According to r²SCAN+rVV10, TiP₂S₈ [P4̄n2, #118] has a 3d orbital population per Ti atom (occupied states) of 2.7, a barycentre of the filled part of the Ti 3d band referenced to the valence band edge E_v of -2.25 eV, a 3p orbital population per P atom (occupied states) of 2.8, a 3p orbital population per S atom (occupied states) of 4.4 and a barycentre of the filled part of the S 3p band referenced to the valence band edge E_v of -2.91 eV.

According to r2SCAN, ScCo₅Zn₇ [Imm2, #44] has a 3d orbital population per Sc atom (occupied states) of 2.1, an occupied Sc 3d band center relative to the Fermi level of -2.15 eV, a 3d orbital population per Co atom (occupied states) of 7.9, an occupied Co 3d band center relative to the Fermi level of -2.48 eV, a 3d orbital population per Zn atom (occupied states) of 10 and an occupied Zn 3d band center relative to the Fermi level of -7.52 eV.

According to r2SCAN, LaTiSi₃ [P6₃/mmc, #194] has a 3p orbital population per Si atom (occupied states) of 2.8 and an occupied Si 3p band center relative to the Fermi level of -3.09 eV.

At the r2SCAN level, Hf₂TiNi₄As₄ [Pm, #6] shows a 4s orbital population per As atom (occupied states) of 1.5, an occupied As 4s band center relative to the Fermi level of -12.37 eV, a 4p orbital population per As atom (occupied states) of 3.8 and an occupied As 4p band center relative to the Fermi level of -4.57 eV.

According to r2SCAN, Mo₂Cr₄Ge₃C₃ [C2/c, #15] has a 4p orbital population per Ge atom (occupied states) of 2.8, an occupied Ge 4p band center relative to the Fermi level of -3.86 eV, a 2p orbital population per C atom (occupied states) of 3.2 and an occupied C 2p band center relative to the Fermi level of -4.79 eV.

According to r2SCAN, MnPdPtGa [I4̄m2, #119] has a 4s orbital population per Ga atom (occupied states) of 1.2, an occupied Ga 4s band center relative to the Fermi level of -7.53 eV, a 4p orbital population per Ga atom (occupied states) of 2.5 and an occupied Ga 4p band center relative to the Fermi level of -4.24 eV.

At the r2SCAN level, CaAsN [P2₁/m, #11] shows a 4s orbital population per As atom (occupied states) of 1.6, an occupied As 4s band center relative to the Fermi level of -11.51 eV, a 4p orbital population per As atom (occupied states) of 3.1, an occupied As 4p band center relative to the Fermi level of -4.19 eV, a 2p orbital population per N atom (occupied states) of 4.5 and an occupied N 2p band center relative to the Fermi level of -3.25 eV.

According to r²SCAN+rVV10, NiVTe5 [Cmcm] has a 5p orbital population per Te atom (occupied states) of 4.2 and an occupied Te 5p band center relative to the Fermi level of -3.24 eV.

At the r2SCAN level, Ag₅SbO₅ [C2/m, #12] shows a 2p orbital population per O atom (occupied states) of 5.1 and a barycentre of the filled part of the O 2p band referenced to the valence band edge E_v of -3.21 eV.

At the r2SCAN level, TlAtO3 [R3m] shows a 2p orbital population per O atom (occupied states) of 4.9 and a barycentre of the filled part of the O 2p band referenced to the valence band edge E_v of -2.44 eV.

At the r²SCAN+rVV10 level, C₁₅H₂₄Cl₂FeN₂₄O₈ [R3, #146] shows a 2p orbital population per N atom (occupied states) of 2.8, a barycentre of the filled part of the N 2p band referenced to the valence band edge E_v of -5.26 eV, a 1s orbital population per H atom (occupied states) of 0.6, a barycentre of the filled part of the H 1s band referenced to the valence band edge E_v of -6.48 eV, a 3p orbital population per Cl atom (occupied states) of 1.4 and a barycentre of the filled part of the Cl 3p band referenced to the valence band edge E_v of -8.27 eV.

At the r2SCAN level, CeZrN2Te [P21/m] shows a 2p orbital population per N atom (occupied states) of 3.9, a barycentre of the filled part of the N 2p band referenced to the valence band edge E_v of -3.11 eV, a 5s orbital population per Te atom (occupied states) of 1.7, a barycentre of the filled part of the Te 5s band referenced to the valence band edge E_v of -10.69 eV, a 5p orbital population per Te atom (occupied states) of 4.6 and a barycentre of the filled part of the Te 5p band referenced to the valence band edge E_v of -2.18 eV.

At the r²SCAN+rVV10 level, Li₆CdI₈ [Fm3̄m, #225] shows a 4d orbital population per Cd atom (occupied states) of 10, a barycentre of the filled part of the Cd 4d band referenced to the valence band edge E_v of -7.59 eV, a 5p orbital population per I atom (occupied states) of 5.6 and a barycentre of the filled part of the I 5p band referenced to the valence band edge E_v of -1.41 eV.

According to r2SCAN, GdThB₈ [Cmmm, #65] has a 5f orbital population per Th atom (occupied states) of 0.7, an occupied Th 5f band center relative to the Fermi level of -2.60 eV, a 2p orbital population per B atom (occupied states) of 2.4 and an occupied B 2p band center relative to the Fermi level of -5.28 eV.

At the r2SCAN level, Pd₂GeSi [P2₁/m, #11] shows a 3p orbital population per Si atom (occupied states) of 2.6 and an occupied Si 3p band center relative to the Fermi level of -4.35 eV.

According to r²SCAN+rVV10, C4H10ClNO [P-1] has a 2p orbital population per N atom (occupied states) of 3.5, a barycentre of the filled part of the N 2p band referenced to the valence band edge E_v of -6.38 eV, a 3p orbital population per Cl atom (occupied states) of 5.7 and a barycentre of the filled part of the Cl 3p band referenced to the valence band edge E_v of -0.59 eV.